Ba₂NO₃Ta (Cmcm, #63) by r2SCAN meta-GGA (remark: has imaginary modes) => largest imaginary phonon frequency -62 cm⁻¹, highest lattice vibrational frequency 951 cm⁻¹, highest LO phonon frequency at Γ 951 cm⁻¹
CaGa₂MoO₆ (C2/c, #15) by r²SCAN+U (remark: has imaginary modes) => largest imaginary phonon frequency -53 cm⁻¹, highest lattice vibrational frequency 802 cm⁻¹, highest LO phonon frequency at Γ 793 cm⁻¹
Zr3SnO4F6 (Fm-3m) by r2SCAN meta-GGA (remark: has imaginary modes) => largest imaginary phonon frequency -87 cm⁻¹, highest lattice vibrational frequency 669 cm⁻¹
AsO₄P (P2₁/m, #11) by r²SCAN+rVV10 (remark: has imaginary modes) => largest imaginary phonon frequency -72 cm⁻¹, highest lattice vibrational frequency 1230 cm⁻¹, highest LO phonon frequency at Γ 1230 cm⁻¹
NdOs₄Sb₁₂ (Im3̄, #204) by r2SCAN meta-GGA (remark: has imaginary modes) => largest imaginary phonon frequency -23 cm⁻¹, highest lattice vibrational frequency 221 cm⁻¹
YAgOSe (P4/nmm) by r2SCAN meta-GGA (remark: has imaginary modes) => largest imaginary phonon frequency -27 cm⁻¹, highest lattice vibrational frequency 580 cm⁻¹, highest LO phonon frequency at Γ 562 cm⁻¹
AlMnPt₂ (I4/mmm, #139) by r2SCAN meta-GGA (remark: has imaginary modes) => largest imaginary phonon frequency -40 cm⁻¹, highest lattice vibrational frequency 324 cm⁻¹
Cu₃F₁₂P (Im3̄m, #229) by r2SCAN meta-GGA (remark: has imaginary modes) => largest imaginary phonon frequency -82 cm⁻¹
BiInO₃ (Pcca, #54) by r2SCAN meta-GGA (remark: has imaginary modes) => largest imaginary phonon frequency -78 cm⁻¹, highest lattice vibrational frequency 650 cm⁻¹
BaS₆Ta₂ (C2/m, #12) by r²SCAN+rVV10 (remark: has imaginary modes) => largest imaginary phonon frequency -45 cm⁻¹, highest lattice vibrational frequency 453 cm⁻¹, highest LO phonon frequency at Γ 453 cm⁻¹
Sr3FeMoO7 (I4mm) by r²SCAN+U (remark: has imaginary modes) => largest imaginary phonon frequency -52 cm⁻¹, highest lattice vibrational frequency 863 cm⁻¹, highest LO phonon frequency at Γ 809 cm⁻¹
Sr2CuGe2O7 (P-421m) by r2SCAN meta-GGA (remark: has imaginary modes) => largest imaginary phonon frequency -57 cm⁻¹, highest lattice vibrational frequency 844 cm⁻¹, highest LO phonon frequency at Γ 844 cm⁻¹